The (001) surface of Ni$_8$Al (I4/mmm) (t$_{film}$ = 5.2 Å) was studied in optPBE-vdW (remark: doubtful: it includes the strain energy of another functional's geometry), where its surface energy γ equals 2.30 J/m². Within r2SCAN+SOC, the (100) surface of Rh$_2$PtIn (I4/mmm) (t$_{film}$ = 6.0 Å) (remark: doubtful: it includes the strain energy of another functional's geometry) is found to have a surface energy γ of 1.79 J/m². Within MACE-MPA-0 (machine-learned potential), the (100) surface of Zn$_2$Sn$_2$GeO$_8$ (C2/m) (t$_{film}$ = 10.4 Å) is found to have a surface energy γ of 0.26 J/m². The (100) surface of CsNaPo (P4/nmm) (t$_{film}$ = 8.0 Å) was studied in DFT (PBEsol), where its surface energy γ equals 0.28 J/m².